First-principles data

Crystal; System; Method; Remark; Result
gas-phase ligand exchange Ru(acac)2(CO)2 + SiH2Cl2 → Ru(acac)Cl(CO)2 + SiH2ClOC(CH3)(CHC(CH3)(O)); acac: acetylacetonate; ωB97M-V//ωB97X-D3(BJ) (ωB97X-V for some structures); -; "Eckart-barrier tunneling enhancement factor at the highest saddle point at 100 °C 1; Eckart-barrier tunneling enhancement factor at the highest saddle point at 200 °C 1; Eckart-barrier tunneling enhancement factor at the highest saddle point at 300 °C 1; Eckart-barrier tunneling enhancement factor at the highest saddle point at 400 °C 1"
the gas-phase reaction HfCpCl3 + cyclo[OSiH2OSiH2OSiH2] → Hf(OSiH2OSiH2OSiH2Cl)CpCl2; "second reactant: a molecular model of a siloxane ring of three Si; surface modeled: silica"; ωB97M-V//ωB97X-D3(BJ); -; "Eckart-barrier tunneling enhancement factor at the highest saddle point at 100 °C 1; Eckart-barrier tunneling enhancement factor at the highest saddle point at 200 °C 1; Eckart-barrier tunneling enhancement factor at the highest saddle point at 300 °C 1; Eckart-barrier tunneling enhancement factor at the highest saddle point at 400 °C 1"
gas-phase protolysis Ni(tmeda)Cl2 + HCOOH → Ni(tmeda)(HCOO)Cl + HCl; tmeda: tetramethylethylenediamine; ωB97M-V//ωB97X-D3(BJ); -; "Eckart-barrier tunneling enhancement factor at the highest saddle point at 100 °C 1; Eckart-barrier tunneling enhancement factor at the highest saddle point at 200 °C 1; Eckart-barrier tunneling enhancement factor at the highest saddle point at 300 °C 1; Eckart-barrier tunneling enhancement factor at the highest saddle point at 400 °C 1"
the gas-phase protolysis SiCl(CH3)3 + N2H4 → Si(CH3)3(NHNH2) + HCl; -; ωB97M-V//ωB97X-D3(BJ); -; "Eckart-barrier tunneling enhancement factor at the highest saddle point at 100 °C 1; Eckart-barrier tunneling enhancement factor at the highest saddle point at 200 °C 1; Eckart-barrier tunneling enhancement factor at the highest saddle point at 300 °C 1; Eckart-barrier tunneling enhancement factor at the highest saddle point at 400 °C 1"
gas-phase reaction Ru(C2H5)Cp(CO)2 + Si(OH)4 → Ru(OSi(OH)3)(C2H5)(CO)2 + CpH; "second reactant: a molecular model of a silanol, in a model with no Si-H; surface modeled: silica"; ωB97M-V//ωB97X-D3(BJ); another of the model's groups binds in the highest saddle, which may lie too low; "Eckart-barrier tunneling enhancement factor at the highest saddle point at 100 °C 1; Eckart-barrier tunneling enhancement factor at the highest saddle point at 200 °C 1; Eckart-barrier tunneling enhancement factor at the highest saddle point at 300 °C 1; Eckart-barrier tunneling enhancement factor at the highest saddle point at 400 °C 1"
gas-phase conversion of Co(CH2CHCH2)(CO)3 to Co(HCOO)(CO)3 via protonolysis by HCOOH with release of CH3CHCH2; -; ωB97M-V//ωB97X-D3(BJ); -; "κ_Eckart at 100 °C for the highest TS on the triplet path 1.7; κ_Eckart at 200 °C for the highest TS on the triplet path 1.4; κ_Eckart at 300 °C for the highest TS on the triplet path 1.2; κ_Eckart at 400 °C for the highest TS on the triplet path 1.2"
gas-phase reaction CH3C(O)OH + SiH(OSiH3)3 → H2 + Si(OSiH3)3(OC(O)(CH3)); "second reactant: a molecular model of a hydride; surface modeled: silica"; ωB97M-V//ωB97X-D3(BJ); -; "Eckart-barrier tunneling enhancement factor at the highest saddle point at 100 °C 1.2; Eckart-barrier tunneling enhancement factor at the highest saddle point at 200 °C 1.1; Eckart-barrier tunneling enhancement factor at the highest saddle point at 300 °C 1.1; Eckart-barrier tunneling enhancement factor at the highest saddle point at 400 °C 1"
gas-phase protolysis Ir(acac)(CO)2 + HCl → IrCl(CO)2 + Hacac; Hacac: acetylacetone (enol), acac: acetylacetonate; ωB97M-V//ωB97X-D3(BJ); -; "Eckart-barrier tunneling enhancement factor at the highest saddle point at 100 °C 1; Eckart-barrier tunneling enhancement factor at the highest saddle point at 200 °C 1; Eckart-barrier tunneling enhancement factor at the highest saddle point at 300 °C 1; Eckart-barrier tunneling enhancement factor at the highest saddle point at 400 °C 1"
gas-phase abstraction Ru(EtCp)(dmpd) + OH → Ru(CH3C(CH2)CHC(CH2)CH2)(EtCp) + H2O; dmpd: 2,4-dimethylpentadienyl; ωB97M-V//ωB97X-D3(BJ); -; "Eckart-barrier tunneling enhancement factor at the highest saddle point at 100 °C 1; Eckart-barrier tunneling enhancement factor at the highest saddle point at 200 °C 1; Eckart-barrier tunneling enhancement factor at the highest saddle point at 300 °C 1; Eckart-barrier tunneling enhancement factor at the highest saddle point at 400 °C 1"
gas-phase protolysis WH2Cp2 + N2H4 → WH(NH2NH)Cp2 + H2; -; ωB97M-V//ωB97X-D3(BJ); -; "Eckart-barrier tunneling enhancement factor at the highest saddle point at 100 °C 1.3; Eckart-barrier tunneling enhancement factor at the highest saddle point at 200 °C 1.2; Eckart-barrier tunneling enhancement factor at the highest saddle point at 300 °C 1.1; Eckart-barrier tunneling enhancement factor at the highest saddle point at 400 °C 1.1"
gas-phase reaction MoOF4 + Si(OH)(CH3)(OSiH3)2 → MoO(OSi(CH3)(OSiH3)2)F3 + HF; "second reactant: a molecular model of a silanol beside a methyl; surface modeled: a low-k organosilicate"; ωB97M-V//ωB97X-D3(BJ) (ωB97X-V for some structures); -; "Eckart-barrier tunneling enhancement factor at the highest saddle point at 100 °C 1; Eckart-barrier tunneling enhancement factor at the highest saddle point at 200 °C 1; Eckart-barrier tunneling enhancement factor at the highest saddle point at 300 °C 0.99; Eckart-barrier tunneling enhancement factor at the highest saddle point at 400 °C 0.98"
gas-phase ligand exchange Ir(acac)(CO)2 + Si2H6 → IrH(CO)2 + CH3C(O)CHC(CH3)OSiH2SiH3; acac: acetylacetonate; ωB97M-V//ωB97X-D3(BJ); -; "Eckart-barrier tunneling enhancement factor at the highest saddle point at 100 °C 1; Eckart-barrier tunneling enhancement factor at the highest saddle point at 200 °C 1; Eckart-barrier tunneling enhancement factor at the highest saddle point at 300 °C 1; Eckart-barrier tunneling enhancement factor at the highest saddle point at 400 °C 1"
the gas-phase reaction Si(CH3)3(N(CH3)2) + SiF(OSiH3)3 → SiF(CH3)3 + Si(OSiH3)3(N(CH3)2); "second reactant: a molecular model of a fluoride; surface modeled: silica"; ωB97M-V//ωB97X-D3(BJ); -; "Eckart-barrier tunneling enhancement factor at the highest saddle point at 100 °C 1; Eckart-barrier tunneling enhancement factor at the highest saddle point at 200 °C 1; Eckart-barrier tunneling enhancement factor at the highest saddle point at 300 °C 1; Eckart-barrier tunneling enhancement factor at the highest saddle point at 400 °C 1"
the gas-phase reaction Hf(CH3O)3Cp + Si(OH)2(OSiH3)2 → Hf(OSi(OH)(OSiH3)2)(CH3O)3 + CpH; "second reactant: a molecular model of a geminal silanol; surface modeled: silica"; ωB97M-V//ωB97X-D3(BJ); -; "Eckart-barrier tunneling enhancement factor at the highest saddle point at 100 °C 2.7; Eckart-barrier tunneling enhancement factor at the highest saddle point at 200 °C 1.9; Eckart-barrier tunneling enhancement factor at the highest saddle point at 300 °C 1.5; Eckart-barrier tunneling enhancement factor at the highest saddle point at 400 °C 1.4"
gas-phase oxidative addition Ru(dmbd)(CO)2 + CH3OH → RuH(CH3O)(dmbd)(CO)2; dmbd: 2,3-dimethylbutadiene; ωB97M-V//ωB97X-D3(BJ); -; "Eckart-barrier tunneling enhancement factor at the highest saddle point at 100 °C 2.3; Eckart-barrier tunneling enhancement factor at the highest saddle point at 200 °C 1.6; Eckart-barrier tunneling enhancement factor at the highest saddle point at 300 °C 1.4; Eckart-barrier tunneling enhancement factor at the highest saddle point at 400 °C 1.3"
gas-phase reaction Ru(C6H6) + C6H5OH → RuH(OC6H5)(C6H6); "second reactant: a molecular model of a phenolic hydroxyl; surface modeled: an oxidised carbon mask, or a resist"; ωB97M-V//ωB97X-D3(BJ) (ωB97X-V for some structures); another of the model's groups binds in the highest saddle, which may lie too low; "Eckart tunneling correction factor for the highest transition state on the singlet pathway at 100 °C 1; Eckart tunneling correction factor for the highest transition state on the singlet pathway at 200 °C 1; Eckart tunneling correction factor for the highest transition state on the singlet pathway at 300 °C 1; Eckart tunneling correction factor for the highest transition state on the singlet pathway at 400 °C 1"
gas-phase ligand exchange Ru(C2H5)Cp(CO)2 + Al(CH3)2Cl → RuCpCl(CO)2 + Al(C2H5)(CH3)2; -; ωB97M-V//ωB97X-D3(BJ); -; "Eckart-barrier tunneling enhancement factor at the highest saddle point at 100 °C 1; Eckart-barrier tunneling enhancement factor at the highest saddle point at 200 °C 1; Eckart-barrier tunneling enhancement factor at the highest saddle point at 300 °C 1; Eckart-barrier tunneling enhancement factor at the highest saddle point at 400 °C 1"
the gas-phase reaction HCl + cyclo[NHSiH2NHSiH2] → NH2SiH2NHSiH2Cl; "second reactant: a molecular model of a silazane ring of two Si; surface modeled: silicon nitride"; ωB97M-V//ωB97X-D3(BJ); -; "Eckart-barrier tunneling enhancement factor at the highest saddle point at 100 °C 1; Eckart-barrier tunneling enhancement factor at the highest saddle point at 200 °C 1; Eckart-barrier tunneling enhancement factor at the highest saddle point at 300 °C 1; Eckart-barrier tunneling enhancement factor at the highest saddle point at 400 °C 1"
the gas-phase reaction Ru(chd)(CO)2 + Si(OH)3(Si(OH)3) → Ru(Si(OH)3)2(chd)(CO)2; "second reactant: a molecular model of an oxygen vacancy, which is an Si-Si bond; surface modeled: silica; chd: 1,3-cyclohexadiene"; ωB97M-V//ωB97X-D3(BJ); -; "Eckart-barrier tunneling enhancement factor at the highest saddle point at 100 °C 1; Eckart-barrier tunneling enhancement factor at the highest saddle point at 200 °C 1; Eckart-barrier tunneling enhancement factor at the highest saddle point at 300 °C 1; Eckart-barrier tunneling enhancement factor at the highest saddle point at 400 °C 1"
the gas-phase oxidative addition Ir(hfac)(CO) + NH3 → IrH(hfac)(NH2)(CO); hfac: hexafluoroacetylacetonate; ωB97M-V//ωB97X-D3(BJ); -; "Eckart-barrier tunneling enhancement factor at the highest saddle point at 100 °C 1; Eckart-barrier tunneling enhancement factor at the highest saddle point at 200 °C 1; Eckart-barrier tunneling enhancement factor at the highest saddle point at 300 °C 1; Eckart-barrier tunneling enhancement factor at the highest saddle point at 400 °C 1"
gas-phase ligand exchange Al(CH3CH(CH3)O)(CH3)2 + SiH3N(CH3)2 → Al(CH3CH(CH3)O)(N(CH3)2)(CH3) + SiH3CH3; -; ωB97M-V//ωB97X-D3(BJ); -; "Eckart-barrier tunneling enhancement factor at the highest saddle point at 100 °C 1.1; Eckart-barrier tunneling enhancement factor at the highest saddle point at 200 °C 1; Eckart-barrier tunneling enhancement factor at the highest saddle point at 300 °C 1; Eckart-barrier tunneling enhancement factor at the highest saddle point at 400 °C 1"
the gas-phase reaction CH3CH2OH + Si(OCH3)(OSiH3)3 → CH3OH + Si(OSiH3)3(OCH2CH3); "second reactant: a molecular model of a methoxy group; surface modeled: silica"; ωB97M-V//ωB97X-D3(BJ); -; "Eckart-barrier tunneling enhancement factor at the highest saddle point at 100 °C 1.6; Eckart-barrier tunneling enhancement factor at the highest saddle point at 200 °C 1.3; Eckart-barrier tunneling enhancement factor at the highest saddle point at 300 °C 1.2; Eckart-barrier tunneling enhancement factor at the highest saddle point at 400 °C 1.2"
gas-phase reaction between MoCl5 and atomic H yielding MoCl4 and HCl by abstraction; -; ωB97M-V//ωB97X-D3(BJ); -; "Eckart-barrier tunneling enhancement factor at the highest saddle point at 100 °C 1.1; Eckart-barrier tunneling enhancement factor at the highest saddle point at 200 °C 1.1; Eckart-barrier tunneling enhancement factor at the highest saddle point at 300 °C 1; Eckart-barrier tunneling enhancement factor at the highest saddle point at 400 °C 1"
gas-phase protolysis Rh(cod)Cp + CH3OH → Rh(CH3O)(cod) + CpH; cod: 1,5-cyclooctadiene; ωB97M-V//ωB97X-D3(BJ); -; "Eckart-barrier tunneling enhancement factor at the highest saddle point at 100 °C 1; Eckart-barrier tunneling enhancement factor at the highest saddle point at 200 °C 1; Eckart-barrier tunneling enhancement factor at the highest saddle point at 300 °C 1; Eckart-barrier tunneling enhancement factor at the highest saddle point at 400 °C 1"
gas-phase reaction MoOF4 + SiH3NHSiH3 → MoO(N(SiH3)2)F3 + HF; "second reactant: a molecular model of an imide bridge; surface modeled: silicon nitride"; ωB97M-V//ωB97X-D3(BJ) (ωB97X-V for some structures); -; "Eckart-barrier tunneling enhancement factor at the highest saddle point at 100 °C 1.4; Eckart-barrier tunneling enhancement factor at the highest saddle point at 200 °C 1.3; Eckart-barrier tunneling enhancement factor at the highest saddle point at 300 °C 1.2; Eckart-barrier tunneling enhancement factor at the highest saddle point at 400 °C 1.1"
the gas-phase oxidative addition Ru(chd)(CO)2 + H2O → RuH(chd)(OH)(CO)2; chd: 1,3-cyclohexadiene; ωB97M-V//ωB97X-D3(BJ); -; "Eckart-barrier tunneling enhancement factor at the highest saddle point at 100 °C 2.3; Eckart-barrier tunneling enhancement factor at the highest saddle point at 200 °C 1.7; Eckart-barrier tunneling enhancement factor at the highest saddle point at 300 °C 1.4; Eckart-barrier tunneling enhancement factor at the highest saddle point at 400 °C 1.3"
gas-phase ligand exchange Cu(dmap)2 + BH3 → CuH(dmap) + BH2OCH(CH2N(CH3)2)(CH3); dmap: 1-dimethylamino-2-propoxide; ωB97M-V//ωB97X-D3(BJ); -; "Eckart-barrier tunneling enhancement factor at the highest saddle point at 100 °C 1; Eckart-barrier tunneling enhancement factor at the highest saddle point at 200 °C 1; Eckart-barrier tunneling enhancement factor at the highest saddle point at 300 °C 1; Eckart-barrier tunneling enhancement factor at the highest saddle point at 400 °C 1"
the gas-phase ligand exchange GeCl4 + Al(N(CH3)2)3 → GeCl3N(CH3)2 + Al(N(CH3)2)2Cl; -; ωB97M-V//ωB97X-D3(BJ); -; "Eckart-barrier tunneling enhancement factor at the highest saddle point at 100 °C 1; Eckart-barrier tunneling enhancement factor at the highest saddle point at 200 °C 1; Eckart-barrier tunneling enhancement factor at the highest saddle point at 300 °C 1; Eckart-barrier tunneling enhancement factor at the highest saddle point at 400 °C 1"
gas-phase reaction Si(CH3)3(N(CH3)2) + Si(OH)(OSiH3)3 → Si(OH)(CH3)3 + Si(OSiH3)3(N(CH3)2); "second reactant: a molecular model of a lone silanol; surface modeled: silica"; ωB97M-V//ωB97X-D3(BJ); -; "Eckart-barrier tunneling enhancement factor at the highest saddle point at 100 °C 1; Eckart-barrier tunneling enhancement factor at the highest saddle point at 200 °C 1; Eckart-barrier tunneling enhancement factor at the highest saddle point at 300 °C 1; Eckart-barrier tunneling enhancement factor at the highest saddle point at 400 °C 1"
gas-phase oxidative addition Ru(C2H5)Cp(CO) + NH3 → RuH(C2H5)(NH2)Cp(CO); -; ωB97M-V//ωB97X-D3(BJ); -; "Eckart-barrier tunneling enhancement factor at the highest saddle point at 100 °C 1.7; Eckart-barrier tunneling enhancement factor at the highest saddle point at 200 °C 1.4; Eckart-barrier tunneling enhancement factor at the highest saddle point at 300 °C 1.3; Eckart-barrier tunneling enhancement factor at the highest saddle point at 400 °C 1.2"
the gas-phase ligand exchange MoH2Cp2 + SiH2Cl2 → MoHCp2Cl + SiH3Cl; -; ωB97M-V//ωB97X-D3(BJ); -; "Eckart-barrier tunneling enhancement factor at the highest saddle point at 100 °C 1; Eckart-barrier tunneling enhancement factor at the highest saddle point at 200 °C 1; Eckart-barrier tunneling enhancement factor at the highest saddle point at 300 °C 1; Eckart-barrier tunneling enhancement factor at the highest saddle point at 400 °C 1"
gas-phase protolysis Ru(C2H5)Cp(CO)2 + HI → RuCpI(CO)2 + C2H6; -; ωB97M-V//ωB97X-D3(BJ); -; "Eckart-barrier tunneling enhancement factor at the highest saddle point at 100 °C 3.1; Eckart-barrier tunneling enhancement factor at the highest saddle point at 200 °C 1.9; Eckart-barrier tunneling enhancement factor at the highest saddle point at 300 °C 1.5; Eckart-barrier tunneling enhancement factor at the highest saddle point at 400 °C 1.4"